{"formula": "nitrided SiO2 on the (0001) and (000-1) faces of 4H-SiC", "case": "Si atom (bonded to 4 C at 1.88 to 1.94 Å; 2.1 Å from the defect's centre; 3.1 Å into the 4H-SiC from the interface at the Si face (0001) of 4H-SiC) at interstitial H (charge +1; 4.5 Å into the 4H-SiC from the interface at the Si face (0001) of 4H-SiC) in a stack", "xc": "r2SCAN ΔSCF on HSE06 geometries", "remark": "atoms' shifts narrowly missed their lab check; one small model of the interface; the frozen core made Si's shifts 12% too large in test molecules", "change in the same atom's Si 2p binding energy on introducing the defect [eV]": 0.63}
{"formula": "Si(001) with an overlayer of SiO2 (model 2)", "case": "Si atom (bonded to 1 O at 1.61 Å, 1 H at 1.67 Å and 2 Si at 2.36 to 2.46 Å; bonded to the added H; 0.1 Å into the Si from the interface) at interstitial H (charge +1; 0.2 Å into the Si from the interface) in a stack", "xc": "r2SCAN ΔSCF on HSE06 geometries", "remark": "atoms' shifts narrowly missed their lab check; one small model of the interface; includes a wider rearrangement of the stack; atoms move off their sites; the frozen core made Si's shifts 12% too large in test molecules", "change in the same atom's Si 2p binding energy on introducing the defect [eV]": 1.11}